{"compound": "Sn₂Cu₄Sr", "space_group": "I4/mcm", "system": "ε_biax = +1.2% in the (001) plane", "method": "r²SCAN", "remark": "doubtful", "energy relative to the unstrained cell [meV/atom]": 2.317}
{"compound": "PbFeTi", "space_group": "P6₃/mmc", "method": "PET-OMat-S (machine-learned potential)", "remark": "not the ground state", "formation energy [eV/atom]": 0.19}
{"compound": "CdPbS₂", "space_group": "P3m1", "system": "at a pressure of 1 GPa", "method": "GGA-PBEsol", "electron effective mass [m_e]": 0.38}
{"compound": "Ru₄ZrLu₃", "space_group": "C2/m", "method": "GGA-PBEsol", "volume [Å³/atom]": 17.5}